When intact adsorbed HfCl4 on adsorbate-free Rh (111) facet (coverage 1.01 per nm²) is calculated with r2SCAN on r2SCAN+rVV10 geometries, the Φ_(surface+adsorbate) is 5.49 eV.

We ran PBEsol + non-self-consistent spin-orbit coupling on rescaled r2SCAN geometries on an unsupported (110) film with a thickness of 1.09 nm, made of Ir in Fm-3m (8 atomic layers, with 9.5 O atoms/nm² adsorbed in an ordered layer on the top face, 300 K, current along [1-10]) (remark: not checked against measurements) and found that its ballistic-limit G/W is 18.4 G₀/nm, its ballistic conductance per unit cross-sectional area is 1.32 ×10¹⁵ S/m², its specific ballistic conductance (G/A) divided by its bulk value is 0.678 and its conductivity relative to bulk at the same constant relaxation time is 0.392.

We ran optB88-vdW//rev-vdW-DF2 on CoH(PF3)(a) → CoH(a) + PF3(a), CoSi(100), Co/Si termination (remark: this method puts whole depositions too far uphill) and found that its ΔE_rxn (species adsorbed separately) is 0.03 eV.

We ran rev-vdW-DF2 on r2SCAN+rVV10 geometries on one Pt atom on free-standing monolayer 1H-MoTe2 with O in place of one Te of the upper face (remark: not checked against measurements; a trap on the path costs more to leave; from below, a trap on the path costs more to leave) and found that its out-of-plane diffusion barrier across the sheet from the top side, from the landing site is 0.45 eV and its permeation barrier through the sheet from the lower side, relative to the adsorption site where the atom lands is 0.72 eV.

When an O atom (bonded to 1 In and 2 Zn; to 1 In and 3 Zn without the defect; 2.29 Å from the defect) at interstitial H (charge -1; as a hydroxyl; nearest metals Zn at 2.4 Å, Zn at 2.5 Å, In at 2.5 Å, Zn at 2.5 Å and In at 2.9 Å) in amorphous phase of In-Ga-Zn-O with 5:1:6 cation stoichiometry is calculated with DFT (r2SCAN) (remark: not checked against measurements; a learned potential made the glass; metals trap two of the electrons, and in HSE06 such forms are almost never as stable as charge +1; includes a lasting rearrangement of the glass; without the cell's charged background, about 0.2 eV higher per unit of positive charge; with the core hole its sign may differ), the initial-state O 1s core-level binding energy shift relative to the O average in the defect-free film is 0.04 eV and the initial-state chemical shift of the O 1s XPS binding energy from the same atom's defect-free value is -0.38 eV.

When GeFCl⁻ formation by electron attachment to gas-phase GeHFCl with loss of a neutral hydrogen atom is calculated with CCSD(T)//ωB97X-D3(BJ) (remark: not checked against measurements), the reaction threshold energy from thermochemistry at 0 K is 0.06 eV.

We ran a collision-limit estimate on ωB97M-V//PBE0-D3(BJ) on the gas-phase reaction AlEt3(PH3) → AlEt3 + PH3 (remark: not checked against measurements; at the collision or kT/h limit) and found that its log10(k∞,max/s⁻¹) at 300 °C is 13.1 and its log10(k∞,max/s⁻¹) at 400 °C is 13.1.

When one impact of a neutral 14.3 eV Xe atom on uncovered Pt(111) substrate (incident at 45° from the normal, on a line that passes 1.34 Å from Pt at the top and 1.03 Å from Pt at the top, slab at 0 K, depths below the host's highest atom, negative above it) is calculated with r2SCAN molecular dynamics (remark: one trajectory, not a mean), the kinetic energy carried by the projectile 1.3 fs into the trajectory is 14.36 eV, the kinetic energy carried by the projectile 16.5 fs into the trajectory is 14.40 eV, the kinetic energy carried by the projectile 30.6 fs into the trajectory is 14.43 eV, the kinetic energy carried by the projectile 44.7 fs into the trajectory is 14.34 eV, the kinetic energy carried by the projectile 59 fs into the trajectory is 13.89 eV and the kinetic energy carried by the projectile 73.6 fs into the trajectory is 12.73 eV.

We ran scalar-relativistic r2SCAN on the isolated neutral Re–Bi diatomic system (lowest electronic state found, the interaction energy over the bare nuclei's repulsion) (remark: not checked against measurements) and found that its screening function at an interatomic distance of 0.45 Å is 0.0409, its screening function at an interatomic distance of 0.5 Å is 0.0315, its screening function at an interatomic distance of 0.6 Å is 0.0197, its screening function at an interatomic distance of 0.7 Å is 0.0128, its screening function at an interatomic distance of 0.8 Å is 0.00860 and its screening function at an interatomic distance of 0.9 Å is 0.00588.

We ran HSE06-D3(BJ)//r2SCAN+rVV10 on the reaction HfCl3* + F* + SiCl4(g) → HfCl4* + SiFCl3(g) at a top Hf atom (originally bonded to 6 F) on amorphous HfOF2 (1.39 nm² cell) (remark: not checked against measurements; a state may be metastable; one site of one small amorphous model) and found that its reaction energy of the ligand's uptake is 0.02 eV.

When cyclo[CH2CH2CH2CH2CH2] adsorbed on Al/Co-terminated CoAl(110) is calculated with RPBE//rev-vdW-DF2 (remark: the same calculation in rev-vdW-DF2 missed its lab check), the chemisorption or physisorption energy (negative if bound) is 0.34 eV and the E_form using CH4 gas and H2 gas as references is 4.44 eV.

We ran r2SCAN+rVV10 on one Cl2 molecule in amorphous hydrogenated silicon carbonitride (a-SiCN:H) containing 39 at.% hydrogen (Si36N22C28H54 model) (remark: not checked against measurements; the glass is a bond-switching model; for the intact gas, which may also react with the glass; in some cells the gas is partly an ion, which semilocal DFT favours) and found that its E_sol (most stable site, vs. free gas, < 0 if bound, median of 5 cells) is -0.47 eV and its median of the minimum-energy-site solution energies of 5 cells (ZPVE included, free gas as reference, negative means bound) is -0.45 eV.

We ran rev-vdW-DF2 on CHCN(a) → CH(a) + CN(a), TiN(100), N/Ti termination and found that its breaking C–C bond length in the transition state is 1.90 Å, its TS imaginary mode frequency with a frozen slab (absolute value) is 372 cm^-1, its net atomic Bader charges summed over the adsorbate in the transition state is -0.47 e and its ZPE(TS) − ZPE(reactant state) is -0.04 eV.

When CH2NH2(ads) → CH2NH(ads) + H(ads) on Ni-terminated δ-Ni2Si(100) (axes b < a < c) is calculated with optB88-vdW//rev-vdW-DF2 (remark: the same calculation in rev-vdW-DF2 missed its lab check), the activation energy (E_a) relative to the adsorbed reactant state is 1.17 eV.

When AlMe3 adsorbed on a free monolayer of MoS2, with one top S in 16 missing (coverage 0.72 per nm², intact) is calculated with r2SCAN+rVV10, the net Bader charge of the adsorbate is 0.03 e and the adsorption-induced vacuum level shift is 0.23 eV.

We ran DD-r2SCAN on the Pt_Si-Ga_Si associate in Si (net spin 0 μB at charge +1 and 1 μB at charge 0) and found that its configuration coordinate displacement ΔQ for the +1/0 transition is 2.42 amu^½ Å and its maximum ionic displacement between the +1 and 0 charge states is 0.13 Å.

When Si2Cl6/wz-ZnO(10-10), hydroxylated (terminal OH: 3.0 nm⁻², bridging OH: 3.0 nm⁻², H2O: 3.0 nm⁻²) (coverage 0.75 per nm², intact) is calculated with ωB97M-V//r2SCAN+rVV10 (remark: not checked against measurements; at best metastable, as a reacted form is lower in r2SCAN+rVV10; a bond of the surface opens), the E_slab+ads − E_slab − E_ads,free is -1.39 eV.

We ran r2SCAN+rVV10 on one Ar atom in amorphous HfO2 (at one cell's lowest site, centred 2.24 Å from the nearest atom of the undisturbed glass, closest contact Ar to O 2.58 Å) (remark: not checked against measurements; a learned potential made the glass) and found that its insertion energy (from the gas phase, negative when bound) is 1.42 eV and its ZPE correction to the solution energy is 0.03 eV.

When an Al_i center in Si2CN4 in Aea2 is calculated with r2SCAN with HSE06 band edges (remark: a lower state may be missing; an unsure finite-size correction; the carriers may be the host's own; a charge may not be stable; the host's gap may be too narrow), the (−3/−1) CTL above the VBM is 4.69 eV and the (−3/−1) CTL below the CBM is 1.08 eV.

When a Ga atom (bonded to 4 O; to 5 O without the defect; 2.41 Å from the defect) at an O vacancy (charge 0; the missing O was bonded to 2 Ga and 2 Zn; nearest metals Ga at 1.4 Å, Zn at 1.6 Å, Zn at 2.3 Å, Ga at 2.4 Å and Zn at 3.5 Å) in am-InGaZnO4 is calculated with DFT (r2SCAN) (remark: such values missed their lab check; a learned potential made the glass), the ⁷¹Ga quadrupole coupling C_Q (eQV_zz/h) is 19.0 MHz and the quadrupolar asymmetry parameter η_Q is 0.49.

When rutile TiO2 ((001) film strained 25% of the way to the lattice of RhO2, space group P42/mnm) is calculated with r2SCAN+rVV10 (remark: not checked against measurements), the theoretical bandgap is 2.21 eV.

When a free-standing 0.66 nm thick (100) film of TaP in I41md (4 atomic layers, 300 K, current along [001]) is calculated with DFT (r2SCAN) (remark: not checked against measurements), the ballistic-limit G/W is 1.97 G₀/nm, the ballistic conductance per unit cross-sectional area is 0.229 ×10¹⁵ S/m², the specific ballistic conductance (G/A) divided by its bulk value is 9.75 and the conductivity relative to bulk at the same constant relaxation time is 6.85.

We ran DFT (r2SCAN) on P on Ni's site in NiSi2 in Fm-3m (remark: not checked against measurements) and found that its diagonal component of the isotropic elastic dipole tensor, P_11 = P_22 = P_33 (positive for lattice expansion) is 9.6 eV.

When an O atom (neighbours Zn at 1.91 Å (which has 3 O), Zn at 1.99 Å (4 O), Zn at 2.14 Å (5 O), In at 2.24 Å (4 O); 3.3 Å from the defect) at an O vacancy holding one H (charge 0; as H on metal; the missing O was bonded to 1 In and 2 Zn; nearest metals Zn at 1.8 Å, Zn at 2.0 Å, In at 2.1 Å, In at 3.2 Å and Zn at 3.3 Å) in non-crystalline In-Zn oxide of metal composition In:Zn = 1:2 is calculated with LAK on r2SCAN geometries (remark: a learned potential made the glass; it may ionize in a larger cell; this form is never the stable one in HSE06), the spin-up minus spin-down s-electron count in the atomic PAW sphere is 0.011 electrons and the p-orbital spin population in the atom's PAW sphere is 0.044 electrons.

When brittle cleavage on a (111) plane containing an interstitial hydrogen layer in Al in Fm-3m (4.84 H per nm² or 1 per 3 primitive cells of the plane, neutral cell, cut between atomic planes 2.30 Å apart, with H in the crystal before cleaving) is calculated with DFT (r2SCAN), the net Bader charge of hydrogen is -1.20 e, the shortest hydrogen-aluminum distance is 1.837 Å and the sheet-normal dilatation is 0.07 Å.

We ran DFT (r2SCAN) on wurtzite AlN co-doped with 4.17% C and 4.17% O on the anion sublattice (stress-free, Al48C2N44O2 cell) (remark: the same calculation in r2SCAN+rVV10 missed its lab check) and found that its ordinary component of the high-frequency dielectric tensor, E ⊥ c is 4.23 and its high-frequency relative permittivity ε_∞ along c is 4.43.

We ran HSE06-D3//r2SCAN+rVV10 on Hf(NEt2)4 adsorbed on hydroxylated monoclinic ZrO2(-111), with 4.5 bridging OH per nm² (coverage 0.56 per nm², intact) (remark: not checked against measurements; at best metastable, as a reacted form is lower in r2SCAN+rVV10) and found that its E_slab+ads − E_slab − E_ads,free is -2.05 eV.

We ran HSE06 ΔSCF on r2SCAN geometries on a Zn atom (neighbours O at 1.97, 2.05, 2.14, 2.17 and 2.17 Å; nearest metal Zn at 2.78 Å) in non-crystalline In-Zn oxide of metal composition In:Zn = 1:3 (defect-free, quenched sample 1) (remark: not checked against measurements; a learned potential made the glass) and found that its XPS chemical shift ΔE_b of the Zn 2p level relative to its mean in the defect-free film is -0.15 eV.

When the gas-phase dissociative ionization e⁻ + BMe(OH)2 → B(OH)2⁺ + CH3 + 2 e⁻ is calculated with r2SCAN-D4//ωB97X-D3(BJ) (remark: not checked against measurements), the reaction threshold energy from thermochemistry at 0 K is 11.06 eV.

When the reaction O-SiMe2(NMe2)* + H → O-SiMe2(NMeCH2)* + H2 (hydrogen abstraction by a radical; following O-H* + SiMe2(NMe2)2 → O-SiMe2(NMe2)* + HNMe2; the grafted Si is bonded to one O of the surface) on α-cristobalite SiO2(101) with 4.9 single silanols per nm² (1.63 nm² cell) is calculated with RPBE//r2SCAN+rVV10 (remark: not checked against measurements), the energy barrier measured from the adsorbed state is -0.01 eV, the E_TS − E(separated reactants) is 0.07 eV, the reverse reaction barrier relative to the adsorbed product state is 0.58 eV and the overall energy barrier including desorption (largest rise from any state to a later one) is 0.08 eV.

When polar orthorhombic (Pca21) HfO2 with La on 6.25% of the cation sites and compensating vacancies on 1.56% of the O sites ((111) film at +1% biaxial strain, one quasi-random Hf30La2O63 cell, single domain, axis 1 the long one and 3 along the polarization as counted from fluorite) is calculated with r2SCAN+rVV10 (remark: not checked against measurements), the d33,f (clamped film, out-of-plane) is -2.43 pm/V.

We ran PBE0-D3(BJ)//ωB97X-D3(BJ) on the gas-phase dissociative ionization e⁻ + Mo(OEt) → Mo⁺ + OEt + 2 e⁻ (remark: not checked against measurements; a structure keeps a stray imaginary mode) and found that its reaction threshold energy from thermochemistry at 0 K is 10.05 eV.